Compound & Symmetry & Case & Theory & Remark & Result \\
\hline
HgCd$_2$S$_2$Se & #119 & - & GLLB-SC & - & calculated minimum direct band gap 1.125 eV \\
Rb3TeO3F3 & R3 & - & HSE12s+SOC & - & calculated minimum direct band gap 5.053 eV \\
TaNbMo3 & I4mm & - & r2SCAN & - & formation energy per atom -0.16 eV/atom \\
Ba3Ti2S6 & I4/mmm & +1% biaxial strain in the (001) plane, other dimensions held & HSE06 & - & magnetization M 0.18 μB/atom \\
SnSb2Te4 & R-3m & +2.4% biaxial strain in the (0001) plane, other dimensions held & r2SCAN+rVV10 & - & average nearest-neighbor distance 3.088 Å; distance from tin to the closest atom in its first coordination shell 3.165 Å; distance from tin to the furthest atom in its first coordination sphere 3.165 Å \\
Rb$_2$CdO$_2$ & #72 & - & r2SCAN+D3(BJ) & - & mean clamped-ion dielectric constant 3.405; orientationally averaged refractive index in the long-wavelength limit 1.845 \\
L12 ZrAl$_3$ & - & at 12 GPa & r2SCAN & without LO-TO splitting & top zone-centre optical mode 386 cm^-1 \\
TaAsO$_5$ & #85 & - & r2SCAN+D3(BJ)-ATM & - & mean clamped-ion dielectric constant 4.041; orientationally averaged refractive index in the long-wavelength limit 2.010; birefringence (n$_e$ − n$_o$) 0.036 \\